DFT results

diffusion of thorium atoms along the Σ9 coincidence-site-lattice symmetric tilt boundary (221)[1-10] in fcc iridium / GGA-PBEsol (remark: the same calculation in r2SCAN missed its lab check) / diffusion barrier of the Th_IrV_Ir pair along [1-10]: 3.45 eV / diffusion barrier of the Th_IrV_Ir pair along [11-4]: 4.62 eV